[rVV10] orthorhombic CuSiO3 [#51], under uniaxial strain of +3% in the [010] direction, other dimensions fixed (remark: not the ground state): magnetization M = 0.20 μB per atom
[DFT (PBEsol)] tetragonal W-Co-Ir-Rh compound WCoIrRh [#119]: magnetization M = 0.37 μB per atom